hydroxylated (101) face of α-cristobalite SiO₂ with 4.9 OH nm⁻² present as single silanols, band of the O-H stretch of weakly hydrogen-bonded OH bonded to Si (the lower in wavenumber of 2 such; one mode per cell) at the reacting site after the step O-MoOCl3* + H2O → O-MoOCl2(OH)* + HCl (earlier: MoOCl4 binds at O-H and loses Cl as HCl), computational cell 1.6 nm² in area; r2SCAN+rVV10 (remark: the product may have lower forms); average length of the bonds undergoing the stretching vibration 0.969 Å; k_∥ (Cartesian, interatomic, along the bond) 46.1 eV/Å²; hydrogen-to-chlorine distance in the hydrogen bond 2.36 Å
β-Si₃N₄(0001) (NH₂: 6.0 nm⁻², NH: 6.0 nm⁻²), band of the symmetric N-H stretch of hydrogen-bonded NH2 bonded to Hf and Si (one mode per cell) at the reacting site before the step N-HfCl3* + N2H4 → N-HfCl2(NHNH2)* + HCl (earlier: HfCl4 binds at N-H and loses Cl as HCl), computational cell 1.5 nm² in area; PBEsol; average length of the bonds undergoing the stretching vibration 1.033 Å